* BSe (space group Fmm2): rev-vdW-DF2 energy per atom referenced to the R3̄m structure 19.41 meV per atom
* Bi₂Te₃ (space group C2/m): r2SCAN+D3(BJ) energy per atom referenced to the R3̄m structure 70.82 meV per atom